Within r2SCAN shifted to the HSE06 gap, orthorhombic RhCaTlF6 (Imma, #74) is found to have a n_∞ of 1.61, a clamped-ion dielectric permittivity ε(∞) of 2.60, a n(589 nm) of 1.64, a Δn(λ → ∞) of 0.071, a Δn(589 nm) of 0.099 and an Abbe number of 29.
TlYBeF6 (P21/m) was studied in r2SCAN shifted to the HSE06 gap, where its n_∞ equals 1.62, its clamped-ion dielectric permittivity ε(∞) equals 2.63, its n(589 nm) equals 1.64, its Δn(λ → ∞) equals 0.016, its Δn(589 nm) equals 0.017 and its Abbe number equals 50.
Within r2SCAN shifted to the HSE06 gap, tetragonal La2O2Se (I4/mmm, #139) is found to have a n_∞ of 2.30, a clamped-ion dielectric permittivity ε(∞) of 5.30, a n(589 nm) of 2.40, a Δn(λ → ∞) of 0.101, a Δn(589 nm) of 0.130 and an Abbe number of 17.
orthorhombic MoTaRbO6 (Imma, #74) was studied in r2SCAN shifted to the HSE06 gap, where its n_∞ equals 2.23, its clamped-ion dielectric permittivity ε(∞) equals 4.99, its n(589 nm) equals 2.37, its Δn(λ → ∞) equals 0.041, its Δn(589 nm) equals 0.062 and its Abbe number equals 12.
monoclinic Li2S5O16 (C2/c, #15) was studied in r2SCAN shifted to the HSE06 gap, where its n_∞ equals 1.58, its clamped-ion dielectric permittivity ε(∞) equals 2.51, its n(589 nm) equals 1.60, its Δn(λ → ∞) equals 0.010, its Δn(589 nm) equals 0.011 and its Abbe number equals 70.
Within r2SCAN+rVV10 shifted to the HSE06 gap, Bi3PS3 (P21/m) is found to have a n_∞ of 4.55, a clamped-ion dielectric permittivity ε(∞) of 20.7, a n(589 nm) of 5.03, a Δn(λ → ∞) of 1.266, a Δn(589 nm) of 0.395 and a direct optical absorption onset E_onset at 1 μm⁻¹ of 0.95 eV.
orthorhombic Rb2PtC4N4 (Imma, #74) was studied in r2SCAN shifted to the HSE06 gap, where its n_∞ equals 1.70, its clamped-ion dielectric permittivity ε(∞) equals 2.89, its n(589 nm) equals 1.74, its Δn(λ → ∞) equals 0.173, its Δn(589 nm) equals 0.149 and its Abbe number equals 19.
Within r2SCAN shifted to the HSE06 gap, Cs3Be2PaO6 (P-3m1) is found to have a n_∞ of 1.80, a clamped-ion dielectric permittivity ε(∞) of 3.24, a n(589 nm) of 1.83, a Δn(λ → ∞) of 0.008, a Δn(589 nm) of 0.010 and an Abbe number of 38.
Within r2SCAN+U shifted to the HSE06 gap, BaCoNpO5 (C2/c) is found to have a n_∞ of 2.09, a clamped-ion dielectric permittivity ε(∞) of 4.35, a n(589 nm) of 2.17, a Δn(λ → ∞) of 0.124, a Δn(589 nm) of 0.144 and a direct optical absorption onset E_onset at 1 μm⁻¹ of 3.40 eV.
Within r2SCAN+U shifted to the HSE06 gap, SrCo2V2O8 (I41cd) is found to have a n_∞ of 2.13, a clamped-ion dielectric permittivity ε(∞) of 4.56, a n(589 nm) of 2.22, a Δn(λ → ∞) of 0.023, a Δn(589 nm) of 0.020 and an Abbe number of 18.
Within r2SCAN shifted to the HSE06 gap, tetragonal Ba3Br2F4 (I4/mmm, #139) is found to have a n_∞ of 1.70, a clamped-ion dielectric permittivity ε(∞) of 2.88, a n(589 nm) of 1.72, a Δn(λ → ∞) of 0.018, a Δn(589 nm) of 0.020 and an Abbe number of 48.
Within r2SCAN+U shifted to the HSE06 gap, monoclinic Co3GdBa4O12 (Cm, #8) is found to have a n_∞ of 2.47, a clamped-ion dielectric permittivity ε(∞) of 6.08, a n(589 nm) of 3.03, a Δn(λ → ∞) of 0.137, a Δn(589 nm) of 0.251 and a direct optical absorption onset E_onset at 1 μm⁻¹ of 1.98 eV.